Calculated properties

silicon (Si), interstitial H adjacent to a substitutional Zn atom, charge 0, spin 1/2, about C1 symmetry, nucleus: Zn with 1 H at 1.75 Å and 3 Si at 2.33 to 2.39 Å, part of the defect, 2.39 Å from the atom with the most spin | r²SCAN on HSE06 geometries (remark: probably depends on the cell's size) | Voronoi spin population of the atom: 0.087 electrons